DFT results

When Ir(acac)(CO)2(a) → Ir(acac)(CO)(a) + CO(a) over Ir(111) carrying a preadsorbed O layer of 7.4 per nm² (1.61 nm² cell, acac: acetylacetonate) is calculated with harmonic transition-state theory on r2SCAN+rVV10//rev-vdW-DF2 (remark: the same calculation in rev-vdW-DF2 missed its lab check on clean surfaces' barriers; may be too fast, as any rise to the separated fragments isn't counted), the log10 of the forward rate constant in s⁻¹ (200 °C) is 6.5, the log10 of the forward rate constant in s⁻¹ (300 °C) is 7.6, the log10 of the forward rate constant in s⁻¹ (400 °C) is 8.4 and the log10 of the reaction probability per collision from the gas (300 °C, if the layer doesn't block it) is 0.0.
We ran harmonic transition-state theory on RPBE//rev-vdW-DF2 on CH3OH* → CH3O* + H* on Ru(0001) at an hfac precoverage of 1.3 nm⁻² (1.59 nm² cell, hfac: hexafluoroacetylacetonate) (remark: the barrier may be too high, as the path starts above the reactants' lowest state) and found that its log10 of the forward rate constant in s⁻¹ (200 °C) is 4.7, its log10 of the forward rate constant in s⁻¹ (300 °C) is 6.3, its log10 of the forward rate constant in s⁻¹ (400 °C) is 7.5 and its log10 of the backward rate constant in s⁻¹ (300 °C, per site at unit coverages) is 1.6.
When cyclo[CCHCH(O)CHCH]_ads → cyclo[CCHCHCHCH]_ads + O_ads at the platinum (111) surface is calculated with harmonic transition-state theory on r2SCAN+rVV10//rev-vdW-DF2 (remark: the same calculation in rev-vdW-DF2 missed its lab check on barriers), the log10 of the forward rate constant in s⁻¹ (200 °C) is 2.0, the log10 of the forward rate constant in s⁻¹ (300 °C) is 4.1, the log10 of the forward rate constant in s⁻¹ (400 °C) is 5.5 and the log10 of the backward rate constant in s⁻¹ (300 °C, per site at unit coverages) is 1.6.
We ran harmonic transition-state theory on optB88-vdW//rev-vdW-DF2 on H transfer from adsorbed SiH3Cl to the surface, leaving adsorbed SiH2Cl, on Si-terminated C54-TiSi2(111) already bearing 1.7 C6H6 per square nanometer (1.82 nm² of surface per periodic cell) (remark: the same calculation in rev-vdW-DF2 missed its lab check on clean surfaces' barriers; a pose with a barely broken bond is lower; an adsorbed state may be short-lived) and found that its log10 of the forward rate constant in s⁻¹ (200 °C) is 12.8, its log10 of the forward rate constant in s⁻¹ (300 °C) is 12.8 and its log10 of the forward rate constant in s⁻¹ (400 °C) is 12.8.
We ran harmonic transition-state theory on RPBE//rev-vdW-DF2 on bond cleavage in MoBr4* forming MoBr3* + Br* on Si-terminated tetragonal MoSi2(112) after preadsorption of 6.5 Br atoms nm⁻² (1.24 nm² of surface per periodic cell) (remark: the surface itself rearranges; the layer has a lower arrangement that the search missed; the saddle has no imaginary mode on a rigid slab; the layer rearranges into a higher form than its reference, and a lower one may exist; getting through the layer probably has a higher barrier; may be too fast, as any rise to the separated fragments isn't counted; the reactant is unbound in this method, so this means little) and found that its log10 of the forward rate constant in s⁻¹ (200 °C) is -32.9, its log10 of the forward rate constant in s⁻¹ (300 °C) is -25.4 and its log10 of the forward rate constant in s⁻¹ (400 °C) is -20.1.
When the surface reaction in which Rh(cod)(Cp)* splits into Rh(cyclo[CH2CH2CHCHCH2CHCHCH])(Cp)* and H* on a Rh(211) slab (cod: 1,5-cyclooctadiene) is calculated with harmonic transition-state theory on rev-vdW-DF2 (remark: this method missed its lab check on barriers; an adsorbate's ring lies on the surface, and has nearly left its metal), the log10 of the forward rate constant in s⁻¹ (200 °C) is 9.7, the log10 of the forward rate constant in s⁻¹ (300 °C) is 10.3, the log10 of the forward rate constant in s⁻¹ (400 °C) is 10.7 and the log10 of the backward rate constant in s⁻¹ (300 °C, per site at unit coverages) is -1.2.
We ran harmonic transition-state theory on rev-vdW-DF2 on the reaction Mo((CH3)3CN)2(N(CH3)2)2* → Mo((CH3)3CN)2(N(CH3)2)* + N(CH3)2* on Mo(110) precovered with 9.1 CO per nm² (1.75 nm² of surface per periodic cell) (remark: this method missed its lab check on clean surfaces' barriers; may be too fast, as any rise to the separated fragments isn't counted) and found that its log10 of the forward rate constant in s⁻¹ (200 °C) is 12.7, its log10 of the forward rate constant in s⁻¹ (300 °C) is 12.8 and its log10 of the forward rate constant in s⁻¹ (400 °C) is 12.8.
When the reaction Ni(CO)4* → Ni(CO)3* + CO* on Ni-terminated δ-Ni2Si(100) (axes b < a < c) precovered with 7.6 H per nm² (1.05 nm² of surface per periodic cell) is calculated with harmonic transition-state theory on RPBE//rev-vdW-DF2 (remark: the layer rearranges into a higher form than its reference, and a lower one may exist; an adsorbed state may be short-lived; it may split as it lands; the barrier may be too high, as the path starts above the reactants' lowest state; may be too fast, as any rise to the separated fragments isn't counted), the log10 of the forward rate constant in s⁻¹ (200 °C) is 6.4, the log10 of the forward rate constant in s⁻¹ (300 °C) is 7.4 and the log10 of the forward rate constant in s⁻¹ (400 °C) is 8.1.
When SiH3Cl(ads) → SiH3(ads) + Cl(ads) on Si-terminated CoSi2(111), iPr-amd-precovered at 1.3 nm⁻² (1.49 nm² cell, iPr-amd: N,N'-diisopropylacetamidinate) is calculated with harmonic transition-state theory on r2SCAN+rVV10//rev-vdW-DF2 (remark: the same calculation in rev-vdW-DF2 missed its lab check on clean surfaces' barriers), the log10 of the forward rate constant in s⁻¹ (200 °C) is 3.9, the log10 of the forward rate constant in s⁻¹ (300 °C) is 5.3, the log10 of the forward rate constant in s⁻¹ (400 °C) is 6.3, the log10 of the backward rate constant in s⁻¹ (300 °C, per site at unit coverages) is -2.4 and the log10 of the reaction probability per collision from the gas (300 °C, if the layer doesn't block it) is -7.1.
We ran harmonic transition-state theory on rev-vdW-DF2 on Al(C2H5)Br2* → Al(C2H5)Br* + Br* on the Al-terminated D0₂₃ ZrAl3(110) surface (remark: this method missed its lab check on barriers) and found that its log10 of the forward rate constant in s⁻¹ (200 °C) is 12.2, its log10 of the forward rate constant in s⁻¹ (300 °C) is 12.3, its log10 of the forward rate constant in s⁻¹ (400 °C) is 12.3, its log10 of the backward rate constant in s⁻¹ (300 °C, per site at unit coverages) is 11.0 and its log10 of the reaction probability per collision from the gas (300 °C) is 0.0.
We ran harmonic transition-state theory on optB88-vdW//rev-vdW-DF2 on the reaction Al(CH3CH(CH2)CH3)3* → Al(CH3CH(CH2)CH3)2* + CH3CH(CH2)CH3* on Al-terminated RuAl(100) precovered with 3.7 Cl per nm² (1.61 nm² cell) (remark: the same calculation in rev-vdW-DF2 missed its lab check on clean surfaces' barriers; may be too fast, as any rise to the separated fragments isn't counted) and found that its log10 of the forward rate constant in s⁻¹ (200 °C) is 5.9, its log10 of the forward rate constant in s⁻¹ (300 °C) is 7.2, its log10 of the forward rate constant in s⁻¹ (400 °C) is 8.1 and its log10 of the reaction probability per collision from the gas (300 °C, if the layer doesn't block it) is 0.0.
When the reaction SiCl2CH3* → CH3* + SiCl2* on Ni/Si-terminated NiSi(010) (axes b < a < c) is calculated with harmonic transition-state theory on RPBE//rev-vdW-DF2, the log10 of the forward rate constant in s⁻¹ (200 °C) is 1.5, the log10 of the forward rate constant in s⁻¹ (300 °C) is 3.4, the log10 of the forward rate constant in s⁻¹ (400 °C) is 4.8 and the log10 of the backward rate constant in s⁻¹ (300 °C, per site at unit coverages) is -0.4.